{"formula": "H2S adsorbed on Co(0001), with a full layer of H in fcc hollows", "case": "coverage 1.19 per nm², intact", "xc": "r2SCAN+rVV10", "net Bader charge on the adsorbate [e]": 0.00, "work function change on adsorption [eV]": -0.22, "magnitude of the adsorbate's Hirshfeld spin moment [μB]": 0.00}
{"formula": "amorphous InGaO_x (In/Ga = 1/1)", "case": "O atom (bonded to 2 In and 2 Ga at 1.94 to 2.23 Å), no defects, quench #3", "xc": "LAK on r2SCAN geometries", "remark": "such values missed their lab check; a learned potential made the glass", "quadrupole coupling C_Q of ¹⁷O [MHz]": 2.26}